Simulation summary

hydroxylated α-cristobalite SiO2(101) (single silanols, 4.9 OH/nm²), reaction O-Ta(OEt)4* + H2O → O-Ta(OH)(OEt)3* + EtOH (co-reactant's ligand exchange; following O-H* + Ta(OEt)5 → O-Ta(OEt)4* + EtOH; the grafted Ta is bonded to one O and one OH of the surface), 1.63 nm² cell
functional: r2SCAN+rVV10
change in zero-point energy from the adsorbed initial state to the transition state: -0.08 eV
ZPE(TS) − ZPE(separated reactants): 0.03 eV
zero-point vibrational energy (ZPVE) correction to the adsorption energy prior to reaction: 0.11 eV
zero-point energy correction to the reaction energy (separated reactants to separated products): 0.03 eV

gallium(III) nitride (GaN), P substitutional on N next to a N vacancy defect, net spin 0 μB at charge +1 and 1 μB at charge 0, in a metastable form at charge +1
functional: HISS
remark: from an extrapolated curve; such barriers missed their lab check, and real ones can be far lower
classical barrier to electron trapping by the defect in charge state +1, from configuration-coordinate curves: 0.00 eV

amorphous gallium zinc oxide with an atomic Ga:Zn ratio of 5:1, 12 O atoms (those within 4 Å of the defect) at interstitial H (charge -1; as H on metal; nearest metals Zn at 1.7 Å, Ga at 1.7 Å, Ga at 2.6 Å, Ga at 2.6 Å and Ga at 3.3 Å)
functional: r²SCAN
remark: not checked against measurements; a learned potential made the glass; usually not the lowest form at this charge; without the cell's charged background, about 0.2 eV higher per unit of positive charge
average initial-state O 1s core-level binding energy shift relative to the same atoms in the defect-free structure: -0.17 eV

isolated Cs atom on defective free-standing ML GaS (one V_S, upper face), where it lands from above
functional: r2SCAN+rVV10
remark: this method missed its lab check
out-of-plane position relative to the sheet center plane: 4.59 Å

C replacing O near the interface of an amorphous Al2O3 layer on amorphous InGaZn4O7, 6.6 Å into the amorphous InGaZn4O7 from interface 1
functional: HSE
remark: one site in one model; one charge is only metastable; the glass itself may hold the carrier; includes a wider rearrangement of the stack; this method missed its lab check
(+2/-2) charge transition level above the a-InGaZn4O7 VBM: 2.66 eV
(0/-1) charge transition level above the a-InGaZn4O7 VBM: 2.80 eV

MgO in Fm-3m, Au on Mg's site, net spin 1 μB at charge +2 and 2 μB at charge +1
functional: r²SCAN
remark: the spin is unsure
mass-weighted atomic displacement between the relaxed +2 and +1 charge states: 1.46 amu^½ Å
max. atomic displacement, +2/+1: 0.14 Å

amorphous indium zinc oxide with an atomic In:Zn ratio of 1:2, In atom (bonded to 6 O; 2.72 Å from the defect) at interstitial H (charge +1; as a hydroxyl; nearest metals Zn at 2.3 Å, Zn at 2.4 Å, In at 2.5 Å, Zn at 2.5 Å and Zn at 2.6 Å)
functional: LAK on r2SCAN geometries
remark: such values missed their lab check, which had only other elements; a learned potential made the glass
C_Q (e²qQ/h) of ¹¹⁵In: -91 MHz

β-phase ZrF4(100) with a single added ZrF4 unit, reaction Zr(HCOO)4* → Zr(HCOO)4(g) at the added Zr atom (originally bonded to 6 F), 1.54 nm² cell
functional: r2SCAN+rVV10
remark: not checked against measurements
energy cost of releasing the etch product from the surface into the gas phase: 3.66 eV

dissociation of adsorbed HCl into adsorbed Cl and H on the Si-terminated (112) surface of tetragonal WSi2 at an initial nitrogen coverage of 7.2 atoms/nm², 1.24 nm² cell
functional: rev-vdW-DF2
remark: this method missed its lab check on clean surfaces' barriers; the saddle has no imaginary mode on a rigid slab; the surface itself rearranges
ΔΔE_TS (covered − clean, each vs. gas phase): -0.13 eV

the reaction cyclo[CH(SiH2)CHCHCHCH]* → cyclo[CH(SiH)CHCHCHCH]* + H* on Si-terminated HfSi(210) (axes b < c < a)
functional: r2SCAN+rVV10//rev-vdW-DF2
remark: not checked against measurements
energy change of the surface reaction, each species adsorbed on its own: -0.02 eV

the reaction Al(C2H5)2F* → Al(C2H5)F* + C2H5* on Al-terminated Ni2Al3(10-11)
functional: harmonic transition-state theory on r2SCAN+rVV10//rev-vdW-DF2
remark: the same calculation in rev-vdW-DF2 missed its lab check on barriers
log10 of the forward rate coefficient in s⁻¹ at 200 °C: 9.5
log10 of the forward rate coefficient in s⁻¹ at 300 °C: 9.9
log10 of the forward rate coefficient in s⁻¹ at 400 °C: 10.2
log10 of the reverse rate constant in s⁻¹ at 300 °C, per site at unit coverages: 6.8
log10 of the fraction of gas-phase collisions with the surface that lead to reaction at 300 °C: 0.0

hafnon (hafnium orthosilicate), Ni in an interstitial position, in the lowest form on its migration path
functional: GGA-PBEsol
remark: not checked against measurements
relaxation volume in charge state +2 with the Fermi level at the valence band maximum: 6.9 Å³
relaxation volume for q = +2, EF at the CBM: 14.2 Å³

reaction 1/2 [Cu(Me-amd)]2(g) + 3/2 N2O(g) → Cu(s) + CH3NC(CH3)NCO(g) + H2(g) + 3/2 N2(g) + 1/2 H2O(g), Me-amd: N,N'-dimethylacetamidinate
functional: ωB97M(2) with measured sublimation enthalpies
remark: the same calculation in ωB97M-V missed its lab check
ΔHr at 298 K: -3.47 eV

the aqueous reaction HCl + Sc(OH)2(OScCl2(H2O))(H2O) → ScCl3(H2O) + Sc(OH)3(H2O), undissociated molecules at 1 mol/L in pure water, no explicit solvent
functional: PBE0-D3(BJ)/SMD//B3LYP-D4
remark: checked against only a few measurements
reaction Gibbs energy ΔrG at 25 °C: -4.1 kJ mol⁻¹

amorphous gallium zinc oxide with an atomic Ga:Zn ratio of 1:2, hydroxyl's O at interstitial H (charge -1; with two electrons trapped on metals)
functional: HSE06 on r2SCAN geometries
remark: such values missed their lab check; a learned potential made the glass; some sites may ionize in a larger cell; some sites aren't minima in HSE06; most sites include a lasting rearrangement of the glass; most sites are probably less stable than at charge +1
¹⁷O NMR quadrupolar coupling magnitude abs(C_Q), averaged over the 10 sites with 1 O–Ga and 2 O–Zn bonds each: 4.97 MHz
¹⁷O NQCC magnitude abs(C_Q), averaged over the 6 sites where it is bonded to 2 Zn: 6.52 MHz
¹⁷O NQCC magnitude abs(C_Q), averaged over the 8 sites where it is bonded to 3 Zn: 5.60 MHz

β-gallia in C2/m, No. 12, Zr substitutional on Ga next to a Ga vacancy defect, on the Ga site with 4 O neighbours at a mean 1.84 Å and the Ga site with 4 O neighbours at a mean 1.84 Å, net spin 1 μB at charge -1 and 0 μB at charge -2, in a metastable form at charge -1
functional: HSE
remark: it has rearranged away from the named sites; one charge is never the lowest (negative U); the carrier changes its orbital on the way; the host also self-traps holes; such barriers missed their lab check, and real ones can be far lower
Marcus barrier for hole capture in charge state -2: 0.01 eV

1L In2Se2Te (α-In2Se3 prototype, bottom→top Se-In-Se-In-Te), the polar form is the one with its fourfold metal below, in the reversed form with its fourfold metal above, on the polar form's lattice
functional: HSE06 on r2SCAN+rVV10 geometries
remark: not checked against measurements
calculated bandgap energy: 2.1 eV

Ir_1 on Re(0001)
functional: r2SCAN+rVV10
minimum adatom–Re distance at the TS of the lowest-barrier hop: 2.39 Å
height above the topmost atom of the clean surface at the saddle point of the lowest-barrier hop: 1.84 Å
net Bader charge at the saddle point of the lowest-energy hopping path: -0.63 e
Hirshfeld spin moment (absolute value) of the diffusing adatom at the top of the lowest hopping barrier: 0.29 Bohr magnetons

W (bcc) sigma-5 (310)[001] symmetric tilt boundary containing N, one solute atom per 0.79 nm²
functional: RPBE
remark: only its sign in r2SCAN was checked against measurements
ΔW_sep per solute atom (Rice-Wang), solute at the most stable site of either fracture surface, negative for embrittlement: -1.60 eV

bixbyite In2O3 in Ia-3, Ca on In's site, on the In site with 6 O neighbours at a mean 2.18 Å, net spin 2 μB at charge +1 and 1 μB at charge 0
functional: HISS
remark: the same atoms are lower as another defect; the host also self-traps holes; such values missed their lab check
vertical optical ionization energy, hole to the valence band, initial charge state +1: 2.28 eV

a shorted capacitor of polar (Pca21) Hf0.5Zr0.5O2 (001) between Si-ended CoSi2(001) electrodes, 8 cation planes thick, ordered alloy, fluorite-type CoSi2 strained to fit the film, abrupt single-domain model, polarization counted from cubic fluorite, with 1/2 O removed and 1/2 F added for each outermost cation at its top interface, polarized away from the top interface
functional: LDA on r2SCAN+rVV10 geometries
remark: not checked against measurements; the electrode is strained by up to 5.1%; includes any change in the interface's reconstruction
energy change from the stoichiometric interface (relative to O2 and F2 at 0 K, uncorrected): 0.65 eV per O replaced

Ta at the Σ3 symmetric tilt boundary with (111) boundary plane and [1-10] tilt axis in fcc Rh, most stable site, one solute atom per 0.75 nm²
functional: r²SCAN
shortest Ta-Rh distance from the solute: 2.68 Å
net atomic charge of the Ta solute (Bader): 1.62 e
Ta solute Voronoi volume: 13.7 Å³

NH2/NH-terminated amorphous Si3N4 (4.3 NH2/nm², 4.3 NH/nm²), band of the antisymmetric N-H stretch of NH2 bonded to Si (the higher in wavenumber of 2 such; one mode per cell) at the reacting site before the step N-H* + HfCl4 → N-HfCl3* + HCl, 1.2 nm² cell
functional: rev-vdW-DF2
remark: one small patch, and a learned potential made the glass
⟨d⟩ of the stretching bonds: 1.020 Å

H_i close to the Si(001)–Si3N4 boundary, 1.5 Å into the amorphous Si3N4 from interface 2, bonded to 1 N at charge +1, bonded to 1 Si at charge -1
functional: r²SCAN
remark: one site in one model; one charge is only metastable; its depth differs with its charge; the same calculation in HSE06 missed its lab check
thermodynamic charge-state transition energy (+1/-1) from the top of the silicon valence band: 1.07 eV